{"compound": "GeCSi6O16", "space_group": "P-4, No. 81", "method": "revPBE", "remark": "doubtful: it includes the strain energy of another functional's geometry", "formation energy [eV per atom]": -2.17}
{"compound": "MnFeSeTe", "space_group": "Pmm2, No. 25", "system": "two-dimensional crystal, 1L", "method": "PBE+D3(BJ)", "formation energy [eV per atom]": -0.07}
{"compound": "LaScTiBiO6", "space_group": "Pm, No. 6", "method": "LDA", "remark": "doubtful: it includes the strain energy of another functional's geometry", "formation energy [eV per atom]": -3.09}
{"compound": "HfZrC2", "space_group": "P4/mmm, No. 123", "method": "PBE", "remark": "doubtful: it includes the strain energy of another functional's geometry", "formation energy [eV per atom]": -0.99}